Computed values

MgY₈S₄ (I4/m), (1 0 1) facet, t_film = 7.3 Å by r2SCAN (remark: doubtful: it includes the strain energy of another functional's geometry) → specific surface energy 1.2 J m⁻²
La₄Ru₄SnGeSi₂ (I4mm) by SG4 → density of electronic states g(E) within roughly 0.4 eV on either side of the Fermi level 0.717 states/eV per atom
MgSb₂P₂O₁₀ (P1), substitutional Ge on the P site (site 1 of 2), 1 in every 6 substituted by PBEsol → total spin magnetic moment of the cell 1 μ_B, maximum local spin moment 0.158 μ_B
A15 V₃Pt (Pm-3n) by rSCAN → density of electronic states g(E) within roughly 0.4 eV on either side of the Fermi level 1.167 states/eV per atom
Mn₄GeS₈ (F-43m), (0 0 1) facet, t_film = 4.6 Å by r²SCAN+rVV10 → calculated bandgap energy 0.0 eV
Nb₃Br₈, neutral vacancy on the Br sublattice (site 3 of 4) in a sheet, 33-atom simulation cell by rev-vdW-DF2 → density of electronic states g(E) within roughly 0.4 eV on either side of the Fermi level 0.281 states/eV per atom
FrK₂Au₃Bi₂ (R-3m) by PBEsol → average electron effective mass 0.15 m_0
ScNi₂Zn (P4/mmm), neutral Zn antisite on the Ni site, 32-atom supercell, referenced to the pure elements by LDA (remark: doubtful: it includes the strain energy of another functional's geometry) → E_f 0.4 eV
Hf4SSe3Te4 (Pm), Sc substituting for Hf (site 3 of 4), 1 in 8 by MACE-MPA-0+D3(BJ) (machine-learned potential) → substitutional energy -0.3 eV
HfZrTiNi4AsP3 (Pm) by BEEF-vdW (remark: doubtful: it includes the strain energy of another functional's geometry) → formation energy per atom -0.9 eV/atom
TiNi₂Cu (Pmmn), substitutional Nb on the Ti site, 1 in every 8 substituted by r2SCAN → lattice parameter along the a axis 4.208 angstrom, lattice parameter b 5.133 angstrom, lattice constant c 4.397 angstrom, average nearest-neighbor distance at the 12-coordinate dopant site 2.585 angstrom, relative change in volume per atom 0.639 %
Sc4CuTe (P21/m), P substituting for Te, 25% P by LDA → density of electronic states g(E) within roughly 0.4 eV on either side of the Fermi level 1.186 states/eV per atom
NbN (P-62m) by LDA → density of electronic states g(E) within roughly 0.4 eV on either side of the Fermi level 0.171 states/eV per atom
Sb3AsS6, neutral As-on-Sb antisite (3-fold site) in a sheet, 40-atom cell by HSE06 → calculated maximum bandgap in the neighbourhood of the Fermi energy 1.556 eV, calculated HOMO-LUMO energy gap ΔEHL 1.556 eV
Sr₂Ag₂Ge, (010) thin film, roughly 12 angstroms thick, using the ordered phase's crystallographic axes by r2SCAN → electron work function 3.0 eV
6R-TaS2 (R3m), Mo substituting for Ta (site 1 of 2), 1 in 8 by BEEF-vdW (remark: doubtful: the cells may differ in a second way, such as a distortion that only some of them made, so their differences needn't come from the stated change) → density of electronic states g(E) within roughly 0.4 eV on either side of the Fermi level 0.560 states/eV per atom
Ba₄Ag₂O (P2₁/m) by r2SCAN → lattice parameter along the a axis 7.765 angstrom, lattice parameter b 8.071 angstrom, lattice constant c 9.289 angstrom
Au₄Ag₃CdIn (Cm) by r2SCAN → density 13.67 g cm⁻³, lattice parameter b 4.234 angstrom, lattice constant c 8.745 angstrom, average distance between In and its 12 nearest neighbours 2.957 angstrom, average distance between Cd and its 12 nearest neighbours 2.942 angstrom
Sc3In2AlN6 (P2/m), Pb substituting for In, 1 in 4 by HSE06 (remark: doubtful: it includes the strain energy of another functional's geometry) → substitutional energy 2.8 eV
Hf₂Se (P6₃/mmc), (0001) facet, t_film = 12.2 Å by HSE06 → density of electronic states g(E) within roughly 0.2 eV on either side of the Fermi level 1.034 states/eV per atom
Nb₄VTl (Amm2) by r2SCAN → density of electronic states g(E) within roughly 0.4 eV on either side of the Fermi level 0.878 states/eV per atom, formation energy referenced to the Cmmm phases of V₅Tl and Nb₅Tl 40.71 meV/atom
Ag3AsO4 (P-43n), Hg substituting for Ag, 16.7% Hg by TPSS → density of electronic states g(E) within roughly 0.4 eV on either side of the Fermi level 0.114 states/eV per atom
Ba₄RhO (P2/m), neutral Rh interstitial, 24-atom supercell, referenced to the pure elements by HSE06 (remark: doubtful: it includes the strain energy of another functional's geometry) → E_f -0.3 eV
hexagonal TiB₂ by r²SCAN+SOC → density of electronic states g(E) within roughly 0.4 eV on either side of the Fermi level 0.131 states/eV per atom
MgNiO₃ (R-3) by HSE06 → calculated maximum bandgap in the neighbourhood of the Fermi energy 2.988 eV, calculated HOMO-LUMO energy gap ΔEHL 2.988 eV
RbAg₂PS₂Se₂ (C2), neutral vacancy on the S sublattice, 32-atom supercell, referenced to the pure elements by PET-OMat-S+D3(BJ) (machine-learned potential) → E_f 1.6 eV
Zr₄BTe₄ (C2/m), substitutional P on the Te site (4-fold site), 1 in every 12 substituted by PBEsol → substitutional energy 0.6 eV
Y3Co2Sn3 (P-1), Bi substituting for Sn (3-fold site), 1 in 12 by HSE06 → substitutional energy 0.5 eV
ZrTi₂C₃ (I4/mmm), substitutional Si on the C site (next to 2 Ti and 4 Zr), 1 in every 15 substituted by BEEF-vdW → density of electronic states g(E) within roughly 0.4 eV on either side of the Fermi level 0.179 states/eV per atom
MgRuNiGa (F-43m), neutral vacancy on the Ni sublattice, 32-atom supercell, referenced to the pure elements by HSE06 (remark: doubtful: it includes the strain energy of another functional's geometry) → E_f 1.5 eV
MgHf₂Ni₄Al (P-3m1) by HSE06 → calculated bandgap energy 0.0 eV
Mo₄MnB₂Si (Fmmm) by HSE06 (remark: not the ground state) → density of electronic states g(E) within roughly 0.4 eV on either side of the Fermi level 0.389 states/eV per atom, spin polarisation near the Fermi level 23.35 %, maximum local spin moment 3.333 μ_B